MACE-MPA-0 (machine-learned potential) run on C54-TiSi2, -1% biaxial strain in the (001) plane finished: elastic strain energy = 2.387 meV atom⁻¹, mean in-plane stress (negative in compression) = -2.798 GPa
MACE-MPA-0 (machine-learned potential) run on SnSi3O8 (Immm) finished: G_H = 150.3 GPa, E_Hill = 375.1 GPa, Poisson's ratio ν_H in the Hill approximation = 0.248, v_L (polycrystal) = 9.495 km s⁻¹, aggregate shear-wave velocity V_S = 5.496 km s⁻¹, θ_D^el = 866.6 K